First-principles data

crystal	functional	remark	harmonic specific heat at 100 K [J/(g K)]	harmonic specific heat at 150 K [J/(g K)]	harmonic specific heat at 200 K [J/(g K)]	harmonic specific heat at 250 K [J/(g K)]	harmonic specific heat at 300 K [J/(g K)]	harmonic specific heat at 400 K [J/(g K)]
melt-quenched amorphous indium tungsten oxide (In$_{0.88}$W$_{0.12}$O$_{1.68}$)	r²SCAN+rVV10	a learned potential made the glass	0.162	0.231	0.284	0.322	0.349	0.384